Simulation summary

According to PBE, Ge6SiO8 (P63mc) has an E_form of -1.45 eV atom⁻¹.

At the PBEsol level, Pb2HfTiO6 (Fm-3m) shows an E_form of -2.45 eV atom⁻¹.

At the PBE level, Au₂In intermetallic (P6₃/mmc) shows an E_form of -0.10 eV atom⁻¹.

According to r²SCAN, Sr₃HfNb₂O₉ (strontium hafnium niobium oxide) (P4/mmm) has an E_form of -3.33 eV atom⁻¹.

At the PET-OMat-S (machine-learned potential) level, MnIrPt4Al2 (R-3m) shows an E_form of -0.52 eV atom⁻¹.

At the PET-OMat-S (machine-learned potential) level, Co₂PtSi₆ (cobalt platinum silicide) (P3̄m1) shows an E_form of -0.45 eV atom⁻¹.

According to PBEsol, MnRu₃ intermetallic (P4/mmm) (remark: doubtful: it includes the strain energy of another functional's geometry) has an E_form of 0.09 eV atom⁻¹.

According to vdW-DF2, In5AlP2As4 (Pm) (remark: doubtful: it includes the strain energy of another functional's geometry) has an E_form of -0.26 eV atom⁻¹.

According to PBEsol, lead zirconate titanate 50/50 (Fm3̄m) has an E_form of -2.43 eV atom⁻¹.

According to PET-MAD-S 1.6 (machine-learned potential), Ta₃C₂ (tantalum carbide) (P6₃/mmc) has an E_form of -0.44 eV atom⁻¹.

According to PBEsol, Ga₃AlAs₂Sb₂ (Cm) has an E_form of -0.20 eV atom⁻¹.

At the AM05 level, B3 magnesium sulphide shows an E_form of -1.33 eV atom⁻¹. In experiments on MgS (Fm-3m), the formation enthalpy is -346 kJ/mol (298.15 K).

According to rVV10, TiPtS4 (C2/m) has an E_form of -0.88 eV atom⁻¹.

According to SCAN, Ag₃Au₃Sn₂ intermetallic (Pm) (remark: doubtful: it includes the strain energy of another functional's geometry) has an E_form of -0.04 eV atom⁻¹.

According to rVV10, TiCrI₆ (titanium chromium iodide) (R3) has an E_form of -0.96 eV atom⁻¹.

According to PET-OMAD-S (machine-learned potential), BiGaTa₂Se₈ (bismuth gallium tantalum selenide) (P2) (remark: doubtful: it includes the strain energy of another functional's geometry) has an E_form of -0.52 eV atom⁻¹.

According to r²SCAN, Fe₃Co₅ intermetallic (Pmm2) (remark: doubtful: it includes the strain energy of another functional's geometry) has an E_form of 0.15 eV atom⁻¹.

At the PBE level, TbCo₂Sn₂ intermetallic (P4/nmm) shows an E_form of -0.28 eV atom⁻¹.

At the LDA level, NaSnClBr₂ (P4/mmm) (remark: doubtful: it includes the strain energy of another functional's geometry) shows an E_form of -1.16 eV atom⁻¹.

At the RPBE level, PbMgSe₂ (lead magnesium selenide) (P3m1) shows an E_form of -0.82 eV atom⁻¹.

At the SevenNet-l3i5 (machine-learned potential) level, HgCd₃S₃Te (Cm) shows an E_form of -0.46 eV atom⁻¹.

At the r²SCAN level, MgCd₃O₄ (magnesium cadmium oxide) (Cm) shows an E_form of -1.58 eV atom⁻¹.

According to PBEsol, LiBaGaF₆ (lithium barium gallium fluoride) (P312) (remark: doubtful: it includes the strain energy of another functional's geometry) has an E_form of -3.17 eV atom⁻¹.

According to PBEsol, samarium monosulphide (Fm3̄m) has an E_form of -2.26 eV atom⁻¹. Experimentally, it has a formation enthalpy of -431 kJ/mol, or -2.234 eV/atom (cubic, 298 K).

According to r²SCAN+D3(BJ), niobium(V) bromide (I4/m) has an E_form of -1.13 eV atom⁻¹. In experiments on NbBr5 (phase not stated), the formation enthalpy is -133.9 kcal/mol.

According to r²SCAN+rVV10, Ge₄S₂SeTe (Pm) has an E_form of -0.19 eV atom⁻¹.

At the revTPSS level, Zn₂Sn₂C₃ (zinc tin carbide) (R3m) (remark: doubtful: it includes the strain energy of another functional's geometry) shows an E_form of 0.79 eV atom⁻¹.

At the LDA level, Ag₆SiSb (Pmm2) (remark: doubtful: it includes the strain energy of another functional's geometry) shows an E_form of 0.10 eV atom⁻¹.

At the PET-OMat-S+D3(BJ) (machine-learned potential) level, In4GaAs2Sb3 (Cm) shows an E_form of -0.09 eV atom⁻¹.

At the PBEsol level, CuCd₃Zn₄O₈ (copper cadmium zinc oxide) (Cm) shows an E_form of -1.12 eV atom⁻¹.

According to rev-vdW-DF2, Mo₄SeTe₇ (P3m1) has an E_form of -0.27 eV atom⁻¹.

According to r²SCAN, WSeTe (P3̄m1) (P-3m1 order with 0% unlike pairs) (remark: doubtful: it includes the strain energy of another functional's geometry) has an E_form of -0.29 eV atom⁻¹.